Calculated properties

| formula | system | theory | remark | result |
|---|---|---|---|---|
| isolated neutral H–Rb diatomic system | lowest-energy state found, zero impact parameter, as a function of c.m. collision energy | scalar-relativistic LDA | not checked against measurements | turning-point distance for a collision energy of 1 eV 1.461 Å; turning-point distance for a collision energy of 3 eV 1.307 Å; turning-point distance for a collision energy of 10 eV 1.032 Å; turning-point distance for a collision energy of 30 eV 0.758 Å; turning-point distance for a collision energy of 100 eV 0.505 Å; turning-point distance for a collision energy of 300 eV 0.313 Å |
| isolated neutral In–Sb diatomic system | lowest-energy state found, zero impact parameter, as a function of c.m. collision energy | scalar-relativistic Hartree-Fock | not checked against measurements | turning-point distance for a collision energy of 1000 eV 0.731 Å; turning-point distance for a collision energy of 3000 eV 0.527 Å |
| an isolated pair of neutral He and Si atoms | lowest electronic state found, head-on collision, by centre-of-mass energy | scalar-relativistic Hartree-Fock | not checked against measurements | turning-point distance for a collision energy of 1000 eV 0.1649 Å; turning-point distance for a collision energy of 3000 eV 0.0823 Å |
| an isolated pair of neutral S and Cu atoms | lowest electronic state found, head-on collision, by centre-of-mass energy | scalar-relativistic ωB97M-V | not checked against measurements | turning-point distance for a collision energy of 1 eV 1.558 Å; turning-point distance for a collision energy of 3 eV 1.488 Å; turning-point distance for a collision energy of 10 eV 1.339 Å; turning-point distance for a collision energy of 30 eV 1.136 Å; turning-point distance for a collision energy of 100 eV 0.886 Å; turning-point distance for a collision energy of 300 eV 0.687 Å |
| isolated neutral Sn–Au diatomic system | lowest-energy state found, zero impact parameter, as a function of c.m. collision energy | scalar-relativistic PBE0 | not checked against measurements | turning-point distance for a collision energy of 1 eV 1.988 Å; turning-point distance for a collision energy of 3 eV 1.906 Å; turning-point distance for a collision energy of 10 eV 1.743 Å; turning-point distance for a collision energy of 30 eV 1.536 Å; turning-point distance for a collision energy of 100 eV 1.271 Å; turning-point distance for a collision energy of 300 eV 1.018 Å |
| isolated neutral O–P diatomic system | lowest-energy state found, zero impact parameter, as a function of c.m. collision energy | scalar-relativistic ωB97M-V | not checked against measurements | turning-point distance for a collision energy of 1 eV 1.138 Å; turning-point distance for a collision energy of 3 eV 1.109 Å; turning-point distance for a collision energy of 10 eV 1.035 Å; turning-point distance for a collision energy of 30 eV 0.917 Å; turning-point distance for a collision energy of 100 eV 0.737 Å; turning-point distance for a collision energy of 300 eV 0.513 Å |
| isolated neutral Ag–W diatomic system | lowest-energy state found, zero impact parameter, as a function of c.m. collision energy | scalar-relativistic ωB97M-V | not checked against measurements; lacks spin-orbit coupling, which matters here | turning-point distance for a collision energy of 1 eV 2.061 Å; turning-point distance for a collision energy of 3 eV 1.936 Å; turning-point distance for a collision energy of 10 eV 1.717 Å; turning-point distance for a collision energy of 30 eV 1.473 Å; turning-point distance for a collision energy of 100 eV 1.198 Å |
| isolated neutral F–Ir diatomic system | lowest-energy state found, zero impact parameter, as a function of c.m. collision energy | scalar-relativistic LDA | not checked against measurements | turning-point distance for a collision energy of 1000 eV 0.503 Å; turning-point distance for a collision energy of 3000 eV 0.3429 Å |